Computed values

Within r2SCAN+rVV10, KPbCu$_2$Br$_6$ (space group P1) is found to have a computed whole band gap of the insulating spin of 1.90 eV.
Bi$_5$Cu$_2$O$_{12}$ (space group C2/m) was studied in r2SCAN, where its computed whole band gap of the insulating spin equals 1.29 eV.
Cs2ScV3F12 (space group R-3m) was studied in r2SCAN+U, where its computed whole band gap of the insulating spin equals 7.56 eV.
CoPtO$_4$ (space group Fdd2) was studied in r2SCAN+U, where its computed whole band gap of the insulating spin equals 1.38 eV.